Calculated properties

Calculations on lanthanum molybdenum boride (LaMoB4) in Pbam with r2SCAN meta-GGA yield a r2SCAN E_g w/o SOC of 0.29 eV.
With r2SCAN meta-GGA, we obtain for selenium dioxide in P2_12_12_1 a r2SCAN E_g w/o SOC of 3.82 eV.
Calculations on YCuGeSe3 in Cmcm with r2SCAN meta-GGA yield a r2SCAN E_g w/o SOC of 0.51 eV.
Calculations on Cs5H2F3 in C2/m with r2SCAN meta-GGA yield a r2SCAN E_g w/o SOC of 3.61 eV.
With r2SCAN meta-GGA, we obtain for RbNaI2 in R-3m a r2SCAN E_g w/o SOC of 4.40 eV.
With r2SCAN meta-GGA, we obtain for lithium iridium oxide (Li6Ir2O7) in P-1 a r2SCAN E_g w/o SOC of 0.29 eV.
With r2SCAN meta-GGA, we obtain for RuTeSe in P2_1/c a r2SCAN E_g w/o SOC of 0.73 eV.
With r2SCAN meta-GGA, we obtain for cesium sodium selenide (CsNa5Se3) in Cmcm a r2SCAN E_g w/o SOC of 2.62 eV.
Calculations on ZnAl2Te4 in Fd-3m with r2SCAN meta-GGA yield a r2SCAN E_g w/o SOC of 0.90 eV.
With r2SCAN meta-GGA, we obtain for Li2Sc2HfS6 in C2/m a r2SCAN E_g w/o SOC of 1.76 eV.
Calculations on cubic perovskite RbHgF3 with r2SCAN meta-GGA yield a r2SCAN E_g w/o SOC of 1.13 eV.
Calculations on cesium rubidium magnesium fluoride (Cs3Rb3MgF8) in R-3m with r2SCAN meta-GGA yield a r2SCAN E_g w/o SOC of 5.21 eV.